Computed values

Crystal, Symmetry, Method, Result
CrNiMo2B2, Pnc2, DFT-r2SCAN, density 8.476 g/cm³; mean distance to the nearest neighbour 2.156 Å; lattice constant a 8.875 Å; lattice constant b 5.331 Å; lattice constant c 5.370 Å; mean distance from Cr to its 4 nearest neighbours 2.222 Å
In3PtPd2U3, "P-6, hexagonal", DFT-PBEsol, density 12.95 g/cm³; mean distance to the nearest neighbour 2.823 Å; lattice constant a 7.224 Å; lattice constant c 4.161 Å; mean distance from Pd to its 9 nearest neighbours 2.889 Å; mean distance from Pt to its 9 nearest neighbours 2.915 Å
Pt2PdF9, "P321, trigonal", DFT-PBEsol, density 6.229 g/cm³; mean distance to the nearest neighbour 1.986 Å; lattice constant a 5.303 Å; lattice constant c 7.308 Å; mean distance from Pd to its 6 nearest neighbours 2.144 Å; mean distance from Pt to its 6 nearest neighbours 1.989 Å
Pt2TaSeS4Te, "Cm, monoclinic", r2SCAN+D3(BJ), density 8.014 g/cm³; mean distance to the nearest neighbour 2.426 Å; lattice constant a 13.19 Å; lattice constant b 3.532 Å; lattice constant c 8.336 Å; β of the conventional cell 104.9 °
Cd4AlGa3As4S4, R3m, DFT-HSE06, density 4.807 g/cm³; mean distance to the nearest neighbour 2.418 Å; lattice constant a 8.124 Å; lattice constant c 20.19 Å; mean distance from Ga to its 4 nearest neighbours 2.435 Å; mean distance from Al to its 4 nearest neighbours 2.423 Å
WLuN3, "C2/c, monoclinic", DFT-HSE06, density 8.858 g/cm³; mean distance to the nearest neighbour 1.907 Å; lattice constant a 11.12 Å; lattice constant b 9.469 Å; lattice constant c 6.193 Å; β of the conventional cell 112.8 °
Sc2KCsTe4, "C2/m, monoclinic", DFT-r2SCAN, density 4.617 g/cm³; mean distance to the nearest neighbour 3.131 Å; lattice constant a 34.95 Å; lattice constant b 4.335 Å; lattice constant c 7.504 Å; β of the conventional cell 102.3 °
PdCoNiSn4, P1, DFT-r2SCAN, density 8.911 g/cm³; mean distance to the nearest neighbour 2.645 Å; mean distance from Ni to its 10 nearest neighbours 2.683 Å; mean distance from Co to its 10 nearest neighbours 2.680 Å
Co2CuPtNi3, P-1, DFT-PBEsol, density 11.62 g/cm³; mean distance to the nearest neighbour 2.456 Å; lattice constant a 4.361 Å; lattice constant b 6.645 Å; lattice constant c 6.649 Å; mean distance from Pt to its 12 nearest neighbours 2.536 Å
RhCo3Mg4Si2, "Amm2, orthorhombic", DFT-r2SCAN, density 4.959 g/cm³; mean distance to the nearest neighbour 2.388 Å; lattice constant a 4.244 Å; lattice constant b 8.299 Å; lattice constant c 8.235 Å; mean distance from Co to its 3 nearest neighbours 2.269 Å
Rh2K2Se3S, "Cm, monoclinic", DFT-HSE06, density 5.167 g/cm³; mean distance to the nearest neighbour 2.650 Å; lattice constant a 15.83 Å; lattice constant b 3.772 Å; lattice constant c 6.530 Å; β of the conventional cell 114.3 °
IrPtCo6Si4, Pm, DFT-PBEsol, density 10.46 g/cm³; mean distance to the nearest neighbour 2.293 Å; lattice constant a 5.130 Å; lattice constant b 3.732 Å; lattice constant c 7.073 Å; β of the conventional cell 90.30 °
Ag3Ca2BaO6, "C2/m, monoclinic", DFT-r2SCAN, density 6.043 g/cm³; mean distance to the nearest neighbour 2.200 Å; lattice constant a 9.088 Å; lattice constant b 5.920 Å; lattice constant c 6.681 Å; β of the conventional cell 103.0 °
GaAlZn4Ag2Se8, "Amm2, orthorhombic", DFT-HSE06, density 5.219 g/cm³; mean distance to the nearest neighbour 2.452 Å; lattice constant a 8.263 Å; lattice constant b 8.261 Å; lattice constant c 11.24 Å; mean distance from Al to its 4 nearest neighbours 2.396 Å
Au6Ca3Si5Ge, "Fmm2, orthorhombic", DFT-PBEsol, density 8.862 g/cm³; mean distance to the nearest neighbour 2.594 Å; lattice constant a 6.148 Å; lattice constant b 18.35 Å; lattice constant c 10.06 Å; mean distance from Ge to its 5 nearest neighbours 2.580 Å
Hf2TaTiV4Ge4, Amm2, DFT-r2SCAN, density 9.498 g/cm³; mean distance to the nearest neighbour 2.610 Å; lattice constant a 5.162 Å; lattice constant b 5.161 Å; lattice constant c 14.17 Å; mean distance from Ti to its 5 nearest neighbours 2.674 Å